Simulation summary

Calculations on an O atom (in O3Ru; bonded to Ru, and to Si of the surface) of reacted RuO4 (split into ORu (on Ge and Si), 2 × O (on Ge and Si) and O (on Si)) on clean, dimerized Si<sub>0.5</sub>Ge<sub>0.5</sub>(100) with p(2x2) dimer buckling (coverage 0.82 per nm²) with r²SCAN+rVV10 (remark: one random arrangement of the alloy; other products may be lower) yield a bond length O-Ru of 2.01 Å, a bond length O-Si (to the surface) of 1.62 Å and a height above the adsorbate-free surface's top heavy atom of 0.3 Å.